a Ga dangling bond (backed by three N) with Mg in place of the Ga near the interface of Si3N4 on the polar faces of GaN, 0.6 Å into the GaN from interface 1, the Ga face, (0001), of GaN against Si3N4 by HISS (remark: one site in one model; shallow levels aren't counted) → stable charge state q for EF anywhere in the GaN band gap 0.00 e
Si substituting for Ga near the interface of Al2O3 on GaN(0001), 6.1 Å deep in GaN, interface 1, Ga-face (0001) GaN/Al2O3 by HISS (remark: one site in one model; shallow levels aren't counted) → stable charge state q for EF anywhere in the GaN band gap 1 e